Calculated properties

At the r2SCAN+rVV10 level, a 4-atom W cluster on bare tetragonal W2N(001), of the β-Mo2N type (lowest form found, unreacted with the surface) (remark: this method missed its lab check; rests on an intact structure that is metastable against reacting with the surface; the slab's magnetism may be an artefact; the surface is metastable, as it has a lower form) shows a per-atom dissociation energy of the supported cluster into isolated adatoms of 0.83 eV, an adatom detachment energy (one atom, final state an isolated adatom) of 1.24 eV, an excess energy per atom relative to the bulk metal of 1.72 eV, an average binding energy per atom of the supported cluster, free-atom reference (positive = bound) of 6.63 eV and a fragmentation energy into adsorbed clusters of 2 and 2 atoms of 2.00 eV.
According to DD-PBE0, an interstitial N2 molecule in amorphous Ga-Zn oxide (Ga:Zn = 1:5) (at a site beside a void where it rests at charge 0 as an N2 molecule, with N bonded to Zn at 2.44 Å, and N bonded to no metal, Fermi level at the conduction band minimum, against N2 gas) (remark: a learned potential made the glass; not checked against measurements; without dispersion; one site in one model) has an E_form, charge state 0 of 1.08 eV.
According to scalar-relativistic LDA, an isolated pair of neutral Be and As atoms (lowest electronic state found, head-on collision, by centre-of-mass energy) (remark: not checked against measurements) has a distance of closest approach r_0 at E = 1 eV of 1.520 Å, a distance of closest approach r_0 at E = 3 eV of 1.430 Å, a distance of closest approach r_0 at E = 10 eV of 1.226 Å, a distance of closest approach r_0 at E = 30 eV of 0.975 Å, a distance of closest approach r_0 at E = 100 eV of 0.703 Å and a distance of closest approach r_0 at E = 300 eV of 0.504 Å.
According to r2SCAN+rVV10, monoclinic (P21/c) ZrO2 with Sn on 3.12% of the cation sites (stress-free, one quasi-random Zr31SnO64 cell) has a mean Born dynamical charge of Sn of 4.61 e, a mean Born dynamical charge of Zr of 5.30 e and a mean Born dynamical charge of O of -2.64 e.
At the RPBE-D3//r2SCAN+rVV10 level, SiMe3(OH) adsorbed on bare Si(100), with buckled dimers (p(2×2)) (molecularly adsorbed at 0.85 per nm²) (remark: the same calculation in r2SCAN+rVV10 missed its lab check; at best metastable, as a reacted form is lower in r2SCAN+rVV10) shows an adsorbate binding energy E_b (more negative = stronger binding) of -1.07 eV.
At the optB88-vdW//rev-vdW-DF2 level, SiBr₃Cl on the Si-terminated (101̄2) surface of NbSi₂ (remark: the same calculation in rev-vdW-DF2 missed its lab check on binding energies) shows a harmonic Gibbs free energy of adsorption at 10 Pa and 200 °C of 0.69 eV, a harmonic Gibbs free energy of adsorption at 10 Pa and 300 °C of 0.95 eV and a harmonic Gibbs free energy of adsorption at 10 Pa and 400 °C of 1.20 eV.
At the rev-vdW-DF2 level, Co(CH₂CHCH₂)/CoAl(110) with mixed Al/Co termination (remark: this method missed its lab check; the program warned about an electronic state) shows a formation energy relative to Co(s), CH₄(g) and H₂(g) of 2.96 eV.
At the DFT (r2SCAN) level, orthorhombic Mo₂C (relaxed using the r2SCAN functional, a the shortest axis and b the longest) shows an areal ballistic conductance for transport normal to the (001) plane of 0.751 ×10¹⁵ S/m², an areal ballistic conductance for transport normal to the (100) plane of 0.736 ×10¹⁵ S/m², an areal ballistic conductance for transport normal to the (010) plane of 0.584 ×10¹⁵ S/m², an areal ballistic conductance for transport normal to the (110) plane of 0.701 ×10¹⁵ S/m², an areal ballistic conductance for transport normal to the (101) plane of 0.759 ×10¹⁵ S/m² and an areal ballistic conductance for transport normal to the (011) plane of 0.695 ×10¹⁵ S/m².
According to DFT (r2SCAN), diffusion of the interstitial H along the Σ5 (310)[001] symmetric tilt grain boundary in CsCl-type IrAl (remark: not checked against measurements) has an energy barrier to migration along [001] of 0.39 eV, an energy barrier to migration along [13̄0] of 1.10 eV, an excess migration barrier over bulk for the easiest direction of -0.18 eV and a migration barrier in the easiest direction minus the bulk's, plus the segregation energy of -1.79 eV.
According to DFT (r2SCAN), Se_O in monoclinic HfO₂ (P2₁/c) (O site surrounded by 3 Hf atoms averaging 2.08 Å away, m_tot(q = +1) = 1 μB, m_tot(q = 0) = 0 μB) (remark: it has rearranged away from the named sites; one charge is never the lowest (negative U); such values missed their lab check) has an emission bandwidth at 0 K for electron capture by a center of charge +1 of 0.52 eV.
At the DFT (r2SCAN) level, a Zn atom (bonded to 4 O; 2.45 Å from the defect) at interstitial H (charge -1; as a hydroxyl; nearest metals Zn at 2.4 Å, Zn at 2.7 Å, In at 2.7 Å, In at 2.7 Å and In at 2.8 Å) in non-crystalline In–Ga–Zn oxide with [In]:[Ga]:[Zn] = 1:3:6 (remark: such values missed their lab check; a learned potential made the glass; metals trap two of the electrons, and in HSE06 such forms are almost never as stable as charge +1; includes a lasting rearrangement of the glass; the sign means little, as η is near 1) shows a ⁶⁷Zn quadrupolar coupling constant C_Q of 20.3 MHz and an asymmetry parameter η of the electric field gradient tensor of 0.96.
At the RPBE level, C at the Σ13 (431)[1̄11] symmetric tilt grain boundary in bcc Mo (1.01 nm² per solute atom) (remark: the same calculation in r2SCAN missed its lab check) shows an energy change on moving the solute from an interstitial site in bulk Mo to the most stable segregation site of -1.56 eV.
At the PBEsol ΔSCF on r2SCAN geometries level, Ge_N in wurtzite GaN (P6₃mc) (charge -1, atom: Ge with 4 Ga at 2.21 to 2.22 Å, part of the defect) (remark: such values missed their lab check) shows a Ge 2p BE shift referenced to the germanium-on-gallium defect with charge +1 of -4.35 eV.
At the ωB97M-V//ωB97X-D3(BJ) level, gaseous GeMe(NH2) (name: amido(methyl)germanium) (remark: not checked against measurements; more diffuse functions might bind the anion more; the ion is at best metastable) shows an adiabatic EA of -0.09 eV and a vertical detachment energy (VDE) of the anion of 0.17 eV.
According to transition-state theory on r2SCAN+rVV10, the reaction O-H* + HfCpCl3 → O-Hf(C5H5)Cl2* + HCl (HfCpCl3 = trichloro(cyclopentadienyl)hafnium) at a full inhibitor layer of bis(dimethylamino)dimethylsilane (bound by SiMe2(NMe2)2 + H* → SiC4H12N* + C2H7N; 2.1 per nm²) on amorphous SiO2 with 4.1 OH per nm² (1.45 nm² cell, gas at 10 Pa) (remark: not checked against measurements; one patch of a glass that a learned potential made; the slab has a lower form; with estimated vibrations) has an Arrhenius activation energy at 250 °C, relative to the adsorbed state of 0.94 eV, a log10 of the prefactor of the reaction from the adsorbed state in s⁻¹ at 250 °C of 11.2, a log10 of the first-order rate constant for reaction of the adsorbed species, in s⁻¹, at 250 °C of 2.2, a log k_b (base 10, backward reaction, s⁻¹) at 250 °C of 11.0 and a log10 of the reactive sticking coefficient at 250 °C of -9.3.
According to ωB97X-D3(BJ), gaseous InH2I (name: dihydridoiodoindium) has a harmonic frequency 1 of 6 (lowest to highest) of 221 cm^-1, a harmonic frequency 2 of 6 (lowest to highest) of 400 cm^-1, a harmonic frequency 3 of 6 (lowest to highest) of 536 cm^-1, a harmonic frequency 4 of 6 (lowest to highest) of 593 cm^-1, a harmonic frequency 5 of 6 (lowest to highest) of 1900 cm^-1 and a harmonic frequency 6 of 6 (lowest to highest) of 1904 cm^-1.